We ran r2SCAN+D3(BJ) on a sheet of LiO2Cl (space group P42/ncm) (3 layers) and found that its electron affinity χ is 2.02 eV. We ran DFT-LDA on the (0 1 0) surface plane of yttrium scandium nitride (Y$_{2}$ScN$_{3}$) (space group #71) (9.5 Å film) and found that its electron affinity χ is 3.45 eV. When the (0 1 0) surface plane of sodium cobalt nickel oxide (NaCoNi$_{2}$O$_{6}$) (space group #12) (12.5 Å film) is calculated with LDA+U, the electron affinity χ is 5.27 eV. When the (10-10) surface of BaO (space group P63/mmc) (7.8 Å film) is calculated with vdW-DF2, the electron affinity χ is 2.04 eV. In the lab, BaO (Fm-3m) shows an electron affinity of 1 eV (single crystal, approximate value, optical). When the (0 1 0) surface plane of CsHS$_{2}$O$_{7}$ (space group #2) (7.6 Å film) is calculated with DFT-LDA, the electron affinity χ is 2.58 eV. We ran GGA-PBEsol on a sheet of ZnBi2F12 and found that its electron affinity χ is 8.04 eV. We ran GGA-PBEsol on the (0 1 0) surface plane of francium zinc iodide (FrZnI$_{3}$) (space group #36) (14.7 Å film) and found that its electron affinity χ is 2.85 eV. We ran HSE12 on the (010) surface of Ga4NP2As (space group Cm) (3.7 Å film) and found that its electron affinity χ is 3.01 eV. We ran DFT-LDA on a 2D sheet of indium sulfide (In$_{2}$S$_{3}$) (space group #8) (3 layers) (remark: doubtful) and found that its electron affinity χ is 5.30 eV. When the (1 0 1) surface plane of scheelite-type YVO$_{4}$ (space group #88) (13.7 Å film) is calculated with r2SCAN+rVV10, the electron affinity χ is 2.82 eV. We ran TASK on the (1 0 0) surface plane of RaAgSF (space group #129) (4.3 Å film) and found that its electron affinity χ is 1.29 eV. When the (110) surface of GeTe2 (space group I-42d) (20.5 Å film) is calculated with HSEsol+SOC, the electron affinity χ is 4.74 eV. When the (110) surface of LaInOSe2 (space group Aem2) (10.6 Å film) is calculated with GGA-PBEsol, the electron affinity χ is 3.96 eV. We ran r2SCAN+rVV10 on a 2D sheet of TaOI$_{2}$ (space group #12) (2 layers) and found that its electron affinity χ is 4.04 eV. When an isolated sheet of ordered MoS0.5Se0.5Te is calculated with DFT-LDA (remark: doubtful), the electron affinity χ is 4.09 eV. When the (0 1 0) surface plane of K$_{2}$HOBr (space group #11) (8.4 Å film) is calculated with GGA-PBEsol, the electron affinity χ is 1.50 eV.